r2SCAN+rVV10 gives Cs7TaAs4 (Pmn21) a volume per atom of 40 Å^3/atom.
r2SCAN shifted to the HSE06 gap gives caesium hydroxide (Pnma, no. 62) a direct optical absorption onset E_onset at 1 μm⁻¹ of 5.54 eV, a calculated blueshift of the absorption onset from the bandgap of 0.12 eV, a direct optical absorption onset E_onset at 10 μm⁻¹ of 6.34 eV, a direct-transition absorption coefficient α(589 nm) of 0.00 per μm and a theoretical maximum power conversion efficiency of a 0.5 μm thick solar cell from direct absorption of 0.0 %.
r2SCAN shifted to the HSE06 gap gives Ba3Tm2O5Cl2 (I4/mmm) a RI (long-wavelength limit) of 1.87, an electronic dielectric constant of 3.50, a n at 589 nm of 1.90, a double refraction at long wavelengths of 0.010, a birefringence at 589 nm of 0.010 and a reciprocal dispersive power of 44.
r²SCAN predicts that Pd2Sr3Zn4 (C2/m, no. 12) has a shear modulus G of 15.8 GPa, an elastic modulus of 42.2 GPa, a Poisson's ratio of 0.34, a ρ_calc of 5.65 g/cm3, a bulk modulus of elasticity of 42.7 GPa and a universal elastic anisotropy index of 0.64.
r²SCAN predicts that Au2Ba2Zn15 (R-3m, no. 166) has a density of states at the Fermi level of 0.40 per eV per atom.
r2SCAN+U+rVV10 gives Br8MnNaPb2 (P2/m, no. 10) a volume per atom of 32 Å^3/atom.
r²SCAN predicts that AgIn(SO4)2 (C2/m) has a m_e* along b of 0.43 m0, an electron mass 12° off the [101] direction of 0.51 m0 and an electron mass 18° off the [10−1] direction of 0.59 m0.
r2SCAN+U gives Ba2CeFeO6 (Fm-3m, no. 225) a magnetic polarization J of 0.32 T and a P(E_F) of 100 %.
r²SCAN predicts that IrTi2V (P4/mmm, no. 123) has a density of states at the Fermi energy including spin-orbit interaction of 0.69 per eV per atom and a spin-orbit-corrected cohesive energy E_coh of 5.66 eV/atom.
r²SCAN predicts that CuMo2Rh9 (P4/mmm, no. 123) has an imaginary part of the dielectric constant due to interband transitions at 3 eV of 23 and an imaginary part of the dielectric constant due to interband transitions at 5 eV of 6.0.
r2SCAN+rVV10 predicts that BiPd2Te2 (P6_3/mmc, no. 194) has a real part of the dielectric function at 633 nm of -9.3 and an imaginary part of the relative permittivity at 633 nm of 19.
r²SCAN gives CoFe2V2 (Cmcm, no. 63) a magnetic moment at the Co site of 1.72 μB.
r2SCAN+rVV10 predicts that C9H13NO5 (P-1) has an electron effective mass for density of states calculations of 9.1 m0, a N_C (300 K) of 6.9e+20 cm^-3, an E_CB2 − E_CB1 of 0.08 eV, an effective mass of holes of 9.5 m0, a m_dh* of 7.2 m0 and an effective density of states at the valence band edge at 300 K of 4.8e+20 cm^-3.
r2SCAN+rVV10 predicts that Ag2BiSbTe4 (I-4m2, no. 119) has a lightness (L*) of 85, a CIE 1976 a* coordinate of 1, a b* of -3 and a CIELAB chroma C* of 4.
r2SCAN+rVV10 predicts that Cl6GdKRb2 (Fm-3m, no. 225) has an occupied Gd 4f band centre relative to the VBM of -2.47 eV, a Cl 3p orbital occupancy per atom of 5.6 and an occupied Cl 3p band centre relative to the VBM of -0.85 eV.
r²SCAN predicts that Fe2Ge2Nd (I4/mmm, no. 139) has a real part of the dielectric function at 633 nm of 0.25 and an imaginary part of the relative permittivity at 633 nm of 14.
r²SCAN gives Mg2Pd5Pt5 (C2/m, no. 12) a N_4d(E_F) of Pd in states/(eV·Pd atom) of 0.94 and a N_5d(E_F) of Pt in states/(eV·Pt atom) of 1.15.
r²SCAN gives Ca2Ir3InGa4 (P-4m2) an avg. Bader charge (Ca) of 1.43 e, an avg. Bader charge (Ir) of -1.43 e, an avg. Bader charge (In) of 0.29 e and an avg. Bader charge (Ga) of 0.28 e.
r2SCAN+U gives AlCoGaO4 (P4_122, no. 91) an avg. Bader charge (Co) of 1.37 e, an avg. Bader charge (Ga) of 1.99 e, an avg. Bader charge (Al) of 2.58 e and an avg. Bader charge (O) of -1.48 e.
r²SCAN predicts that IrMnZn2 (I4/mmm, no. 139) has an avg. Bader charge (Mn) of 0.80 e, an avg. Bader charge (Ir) of -1.25 e and an avg. Bader charge (Zn) of 0.22 e.
r²SCAN predicts that LaO5Rh2 (Pnma, no. 62) has a N_5d(E_F) of La in states/(eV·La atom) of 0.038, a N_4f(E_F) of La in states/(eV·La atom) of 0.014, a N_4d(E_F) of Rh in states/(eV·Rh atom) of 0.60 and a N_2p(E_F) of O in states/(eV·O atom) of 0.17.
r2SCAN+rVV10 gives Ge4Sb2Te7 (R-3m) a Ge 4s orbital occupancy per atom of 1.9, an occupied Ge 4s band centre relative to the VBM of -7.61 eV, a Ge 4p orbital occupancy per atom of 2.2, a Sb 5s orbital occupancy per atom of 1.9, an occupied Sb 5s band centre relative to the VBM of -9.30 eV and a Sb 5p orbital occupancy per atom of 2.8.
r²SCAN gives Ba2InO6Ru (Fm-3m, no. 225) a stiffness matrix element C11 of 279 GPa, a stiffness matrix element C12 of 94.7 GPa and a stiffness matrix element C44 of 83.1 GPa.
r²SCAN predicts that Au15In2Y2 (R-3m, no. 166) has an In 5p orbital occupancy per atom of 2.3 and an occupied In 5p band centre relative to E_F of -3.78 eV.
r²SCAN gives LaRe4GeSi (Amm2) a density of states at the Fermi energy including spin-orbit interaction of 0.46 per eV per atom.
r²SCAN predicts that NiGe (P63/mmc) has a wavelength at the reflectance minimum of 630 nm and a R at the reflectance dip of 55 %.
r²SCAN gives C4MnY2 (P-1, no. 2) a volume dependence of the magnetic moment, ∂ln m/∂ln V of 1.89 and a bulk modulus of elasticity of 125 GPa.
r²SCAN predicts that MgPd2SrZn2 (P-3m1, no. 164) has a density of states at the Fermi level of 0.39 per eV per atom.
r2SCAN+U predicts that titanous fluoride (C2/c, no. 15) has an average Bader volume of Ti of 8.0 Å³ and an average Bader volume of F of 15.4 Å³.
r²SCAN gives RhPd2Be3 (P4/mmm) an absorption cross section per unit volume of a small sphere in water from 400 to 700 nm of 17 μm²/μm³ and an absorption cross section per unit volume of a small sphere in water from 700 to 1350 nm of 6.1 μm²/μm³.
r²SCAN gives Al2ScTi (P4/mmm, no. 123) a Sc 3d orbital occupancy per atom of 2.0, an occupied Sc 3d band centre relative to E_F of -1.61 eV, a Ti 3d orbital occupancy per atom of 3.0, an occupied Ti 3d band centre relative to E_F of -1.46 eV, an Al 3p orbital occupancy per atom of 2.4 and an occupied Al 3p band centre relative to E_F of -2.77 eV.
r²SCAN gives In9MgSc2 (P4/mmm, no. 123) (remark: elastically unstable) a stiffness matrix element C11 of 78.6 GPa, a stiffness matrix element C12 of 49.5 GPa, a stiffness matrix element C13 of 44.5 GPa, a stiffness matrix element C33 of 81.3 GPa, a stiffness matrix element C44 of -2.3 GPa and a stiffness matrix element C66 of 14.9 GPa.